First-principles data

cluster of 4 Mg atoms on the 2×1-reconstructed Si(100) surface with one H adsorbed on each dimer atom, prior to any reaction with the substrate by GGA-PBEsol (remark: the same calculation in r2SCAN+rVV10 missed its lab check; rests on an intact structure that is metastable against reacting with the surface) → energy of the heaped or upright form less the flat-lying form 0.41 eV